DFT results

formula & system & functional & shortest Zn-Cu distance [Å] & Bader charge of the Zn solute [e] & expansion normal to the boundary, relative to the clean one [Å] \\
\hline
Zn at the Σ9 (221)[1-10] symmetric tilt grain boundary in fcc Cu & substituting for Cu, 1.3 solute atoms per nm² & r²SCAN & 2.50 & 0.24 & 0.01 \\